formula; space group; case; theory; remark; surface energy [J/m2]
Sc3In2Se6; C2/m; (010) surface, 11.5 Å film; HSEsol; doubtful: it includes the strain energy of another functional's geometry; 0.79
Ag2HgSiSe3Te(010) surface; Cm; 16.7 Å film; r2SCAN+SOC; doubtful: it includes the strain energy of another functional's geometry; 0.26
Mn2IrN; P-6m2; (11-20) surface, 6.6 Å film; HSE06; doubtful: it includes the strain energy of another functional's geometry; -1.53
NaVF4(001) surface; P2_1/c; 7.3 Å film; HISS; doubtful: it includes the strain energy of another functional's geometry; 0.54
CoPtNiSi3(11-20) surface; R3m; 3.7 Å film; PET-OMat-S (machine-learned potential); doubtful: the cells may differ in a second way, such as a distortion that only some of them made, so their differences needn't come from the stated change; 1.38
ordered K0.5Na0.5C(010) surface; Pnma; 5.4 Å film; r²SCAN; -; 0.42
Pb3SeTe2(010) surface; Pmmn; 6.4 Å film; PBEsol; -; 0.18
Ta2Mo3; R-3m; (0001) surface, 4.6 Å film; r2SCAN+SOC; -; 3.47
Cu2HgGeS3Se; Cm; (010) surface, 7.8 Å film; r²SCAN; -; 0.48
Ta3WC3(11-20) surface; R3m; 7.7 Å film; MACE-MPA-0 (machine-learned potential); -; 2.79
K2Li2ThS4(010) surface; C2/m; 6.2 Å film; PET-MAD-S 1.6 (machine-learned potential); -; 0.80
WInO4(010) surface; P2_1/c; 7.2 Å film; r²SCAN; -; 1.04
TiRuPtAl; P4mm; (110) surface, 11.1 Å film; PBEsol; -; 1.73
SrCaSn(110) surface; F-43m; 10.9 Å film; HSE06; -; 0.57
TlAuI6; C2/m; (100) surface, 14.7 Å film; optB88-vdW; doubtful: it includes the strain energy of another functional's geometry; 0.27
Ti4TaAl5(110) surface; P2/m; 10.3 Å film; HSE06; doubtful: it includes the strain energy of another functional's geometry; 2.28
Fe2Pt5Ni3(101) surface; P4/mmm; 10.6 Å film; EAM (force field); -; 2.65
sodium cyanamide(010) surface; C2/m; 19.8 Å film; LDA; doubtful: it includes the strain energy of another functional's geometry; 0.45
BaYAg2(110) surface; P4/mmm; 8.0 Å film; r²SCAN; -; 0.68
Zr2TiGa2(100) surface; P4/mbm; 3.5 Å film; r²SCAN; -; 2.16
Pb2FeTaO6; I4/m; (100) surface, 5.6 Å film; rMS-RPBEl; "not the ground state; doubtful: it includes the strain energy of another functional's geometry"; 0.25
Sr2PdCuAs4(010) surface; Amm2; 11.0 Å film; PBEsol; -; 0.90
La2NiGa10(101) surface; I4/mmm; 12.7 Å film; PET-OMat-S (machine-learned potential); -; 0.76
VMoC; P3m1; (11-20) surface, 4.4 Å film; HSE06; doubtful: it includes the strain energy of another functional's geometry; 3.52
InMnF3(100) surface; Ama2; 8.1 Å film; PET-OMat-S (machine-learned potential); not the ground state; 0.19
Fe3Ni8(001) surface; C2/m; 8.6 Å film; r²SCAN; -; 2.72
Nb2RhCo2(100) surface; P4/mbm; 6.7 Å film; HSE06; doubtful: it includes the strain energy of another functional's geometry; 2.92
Ta4Cr; I4/m; (100) surface, 3.6 Å film; HSE06; doubtful: it includes the strain energy of another functional's geometry; 2.31
KSrBi; P63/mmc; (10-10) surface, 5.1 Å film; r²SCAN; -; 0.80
WAlO4(010) surface; P2_1/c; 9.0 Å film; HISS; doubtful: it includes the strain energy of another functional's geometry; 1.02
CaMg5Ga2(100) surface; Immm; 10.1 Å film; BEEF-vdW; doubtful: it includes the strain energy of another functional's geometry; 0.80
Co2Hf3Si4(110) surface; C2/m; 14.2 Å film; WC; doubtful: it includes the strain energy of another functional's geometry; 2.19